- ScHfIr2 (I4/mmm): DFT (PBEsol) (remark: without LO-TO splitting) highest phonon wavenumber at q = 0 (without LO–TO splitting) 272 1/cm
- Pt2AuSn6 (P-31m): SevenNet-l3i5 (machine-learned potential) (remark: without LO-TO splitting) highest phonon wavenumber at q = 0 (without LO–TO splitting) 157 1/cm
- Cd3ZnSe3Te (Cm): DFT (PBEsol) (remark: without LO-TO splitting) highest phonon wavenumber at q = 0 (without LO–TO splitting) 197 1/cm
- Co7Pt3 (C2/m): MEAM (force field) (remark: without LO-TO splitting) highest phonon wavenumber at q = 0 (without LO–TO splitting) 238 1/cm
- RuZn2Si (P63/mmc): PET-OMat-S (machine-learned potential) (remark: without LO-TO splitting) highest phonon wavenumber at q = 0 (without LO–TO splitting) 409 1/cm
- half-Heusler TaCoSn: DFT (PBEsol) (remark: without LO-TO splitting) highest phonon wavenumber at q = 0 (without LO–TO splitting) 263 1/cm
- LaPd2GaGe (P4/nmm): DFT (PBEsol) (remark: without LO-TO splitting) highest phonon wavenumber at q = 0 (without LO–TO splitting) 229 1/cm
- Ir3Cu4Al3 (P2/m): DFT (PBEsol) (remark: without LO-TO splitting) highest phonon wavenumber at q = 0 (without LO–TO splitting) 372 1/cm
- BaHfAs2 (P63/mmc): DFT (PBEsol) (remark: without LO-TO splitting) highest phonon wavenumber at q = 0 (without LO–TO splitting) 199 1/cm
- Rb2RuI6 (Fm-3m): MACE-MPA-0 (machine-learned potential) (remark: without LO-TO splitting) highest phonon wavenumber at q = 0 (without LO–TO splitting) 143 1/cm
- ScTiCu4Al2 (I41/amd): MACE-MPA-0 (machine-learned potential) (remark: without LO-TO splitting) highest phonon wavenumber at q = 0 (without LO–TO splitting) 304 1/cm
- TiVN (P3m1): DFT (r2SCAN) (remark: without LO-TO splitting) highest phonon wavenumber at q = 0 (without LO–TO splitting) 595 1/cm